Calculated properties

We ran r2SCAN+rVV10 on WPtTe4 (P2/m, no. 10) and found that its average Te-site bond length (3 nearest neighbors) is 2.716 Å.
We ran PBE+D3(BJ) on InTe (C2/m, no. 12) and found that its average Te-site bond length (3 nearest neighbors) is 2.921 Å.
When Sn3PtTe8 (C2/m, no. 12) is calculated with PBE+D3(BJ), the average Te-site bond length (3 nearest neighbors) is 2.948 Å.